Computed values

Calculations on the exchange reaction WO₂Cl₂(g) + SiH₂Cl₂(g) → WH(O)₂Cl(g) + SiHCl₃(g) with ωB97X-D3(BJ) yield a W-Cl distance (reacting bond in the first reactant) of 2.25 Å, a W-Cl Mayer bond order (reacting bond in the first reactant) of 1.09, a Hirshfeld charge on the W in the first reactant of 0.78 e, a Si-H distance (reacting bond in the second reactant) of 1.47 Å, a Si-H Mayer bond order (reacting bond in the second reactant) of 0.94 and a Hirshfeld charge on the Si in the second reactant of 0.35 e.
Calculations on the exchange reaction WCl₅(g) + GeH₄(g) → WHCl₄(g) + GeH₃Cl(g) with ωB97X-D3(BJ) yield a W-Cl distance (reacting bond in the first reactant) of 2.30 Å, a W-Cl Mayer bond order (reacting bond in the first reactant) of 1.10, a Hirshfeld charge on the W in the first reactant of 0.51 e, a Ge-H distance (reacting bond in the second reactant) of 1.53 Å, a Ge-H Mayer bond order (reacting bond in the second reactant) of 0.96 and a Hirshfeld charge on the Ge in the second reactant of 0.24 e.